First-principles data

According to CCSD(T)//PBE0-D3(BJ), the gas-phase reaction [BCl2(OtBu)]2 → 2 BCl2(OtBu) (remark: not checked against measurements) has a Δ$_{diss}$H(298 K) of 49.4 kJ/mol.
At the PBE0-D3(BJ) level, the gas-phase reaction [GaMe2I]2 → 2 GaMe2I shows a Δ$_{diss}$H(298 K) of 97.6 kJ/mol and a reaction entropy at 298 K and 1 bar of 183 J/(mol K).
At the RPBE//PBE0-D3(BJ) level, the gas-phase reaction Zr2Br8 → 2 ZrBr4 (remark: not checked against measurements) shows an enthalpy change of dissociation at 298 K of -33.7 kJ/mol.
At the CCSD(T)//PBE0-D3(BJ) level, the gas-phase reaction [Pb(OH)2]2 → 2 Pb(OH)2 (remark: not checked against measurements) shows a Δ$_{diss}$H(298 K) of 167.6 kJ/mol.
According to ωB97M-V//PBE0-D3(BJ), the gas-phase reaction [MoF5]2 → 2 MoF5 (remark: not checked against measurements; a ground state's spin is unsure) has a Δ$_{diss}$H(298 K) of 119.3 kJ/mol, a G(products) − G(reactants) at 298 K and 1 bar of 57 kJ/mol, a G(products) − G(reactants) at 500 K and 1 bar of 15 kJ/mol and a G(products) − G(reactants) at 700 K and 1 bar of -26 kJ/mol.
According to PBE0-D3(BJ), the gas-phase reaction [AlCl2(OtBu)]2 → 2 AlCl2(OtBu) (remark: not checked against measurements) has a Δ$_{diss}$H(298 K) of 313.6 kJ/mol and a reaction entropy at 298 K and 1 bar of 231 J/(mol K).
At the ωB97M-V//PBE0-D3(BJ) level, the gas-phase reaction [Ge(NEt2)2]2 → 2 Ge(NEt2)2 (remark: not checked against measurements) shows a Δ$_{diss}$H(298 K) of 74.7 kJ/mol, a G(products) − G(reactants) at 298 K and 1 bar of 6 kJ/mol, a G(products) − G(reactants) at 500 K and 1 bar of -40 kJ/mol and a G(products) − G(reactants) at 700 K and 1 bar of -85 kJ/mol.
According to r2SCAN-D4//PBE0-D3(BJ), the gas-phase reaction [Be(NMe2)2]2 → 2 Be(NMe2)2 (remark: not checked against measurements) has a Δ$_{diss}$H(298 K) of 225.5 kJ/mol.
At the r2SCAN-D4//PBE0-D3(BJ) level, the gas-phase reaction [Zn(NH2)2]2 → 2 Zn(NH2)2 (remark: not checked against measurements) shows a Δ$_{diss}$H(298 K) of 136.8 kJ/mol.
According to r2SCAN-D4//PBE0-D3(BJ), the gas-phase reaction [BMe2(OtBu)]2 → 2 BMe2(OtBu) (remark: not checked against measurements) has a Δ$_{diss}$H(298 K) of 14.1 kJ/mol.
At the ωB97M-V//PBE0-D3(BJ) level, the gas-phase reaction [Zn(NMe2)2]2 → 2 Zn(NMe2)2 (remark: not checked against measurements) shows a Δ$_{diss}$H(298 K) of 153.2 kJ/mol, a G(products) − G(reactants) at 298 K and 1 bar of 97 kJ/mol, a G(products) − G(reactants) at 500 K and 1 bar of 59 kJ/mol and a G(products) − G(reactants) at 700 K and 1 bar of 22 kJ/mol.
According to CCSD(T)//PBE0-D3(BJ), the gas-phase reaction [ScH3]2 → 2 ScH3 (remark: not checked against measurements) has a Δ$_{diss}$H(298 K) of 264.6 kJ/mol.
At the optB88-vdW//PBE0-D3(BJ) level, the gas-phase reaction Cu2I2 → 2 CuI (remark: not checked against measurements) shows an enthalpy change of dissociation at 298 K of 211.2 kJ/mol.
At the ωB97M-V//PBE0-D3(BJ) level, the gas-phase reaction [BeCl2]2 → 2 BeCl2 (remark: not checked against measurements) shows a Δ$_{diss}$H(298 K) of 103.2 kJ/mol, a G(products) − G(reactants) at 298 K and 1 bar of 61 kJ/mol, a G(products) − G(reactants) at 500 K and 1 bar of 32 kJ/mol and a G(products) − G(reactants) at 700 K and 1 bar of 2 kJ/mol.
At the ωB97M(2)//PBE0-D3(BJ) level, the gas-phase reaction [VCl4]2 → 2 VCl4 (remark: not checked against measurements; a ground state's spin is unsure; the dimer is a loose pair) shows a Δ$_{diss}$H(298 K) of 11.5 kJ/mol.
At the CCSD(T)//PBE0-D3(BJ) level, the gas-phase reaction [ZnMeF]2 → 2 ZnMeF (remark: not checked against measurements) shows a Δ$_{diss}$H(298 K) of 121.8 kJ/mol.
At the ωB97M-V//PBE0-D3(BJ) level, the gas-phase reaction [Cu(NH2)]2 → 2 Cu(NH2) (remark: not checked against measurements) shows a Δ$_{diss}$H(298 K) of 240.2 kJ/mol, a G(products) − G(reactants) at 298 K and 1 bar of 187 kJ/mol, a G(products) − G(reactants) at 500 K and 1 bar of 151 kJ/mol and a G(products) − G(reactants) at 700 K and 1 bar of 117 kJ/mol.
At the r2SCAN-D4//PBE0-D3(BJ) level, the gas-phase reaction [ZnI2]2 → 2 ZnI2 (remark: not checked against measurements) shows a Δ$_{diss}$H(298 K) of 80.3 kJ/mol.
According to r2SCAN-D4//PBE0-D3(BJ), the gas-phase reaction [GaH2(OMe)]2 → 2 GaH2(OMe) (remark: not checked against measurements) has a Δ$_{diss}$H(298 K) of 188.6 kJ/mol.
At the ωB97M(2)//PBE0-D3(BJ) level, the gas-phase reaction [Sc(OH)3]2 → 2 Sc(OH)3 (remark: not checked against measurements) shows a Δ$_{diss}$H(298 K) of 273.7 kJ/mol.
According to r2SCAN-D4//PBE0-D3(BJ), the gas-phase reaction [WF5]2 → 2 WF5 (remark: not checked against measurements; a ground state's spin is unsure) has a Δ$_{diss}$H(298 K) of 143.1 kJ/mol.
According to ωB97M-V//PBE0-D3(BJ), the gas-phase reaction [InMe2(OAc)]2 → 2 InMe2(OAc) (remark: not checked against measurements) has a Δ$_{diss}$H(298 K) of 90.9 kJ/mol, a G(products) − G(reactants) at 298 K and 1 bar of 29 kJ/mol, a G(products) − G(reactants) at 500 K and 1 bar of -15 kJ/mol and a G(products) − G(reactants) at 700 K and 1 bar of -58 kJ/mol.
According to CCSD(T)//PBE0-D3(BJ), the gas-phase reaction Sc2Br6 → 2 ScBr3 (remark: not checked against measurements) has an enthalpy change of dissociation at 298 K of 209.0 kJ/mol.
According to ωB97M(2)//PBE0-D3(BJ), the gas-phase reaction [GaCl2(OH)]2 → 2 GaCl2(OH) (remark: not checked against measurements) has a Δ$_{diss}$H(298 K) of 200.3 kJ/mol.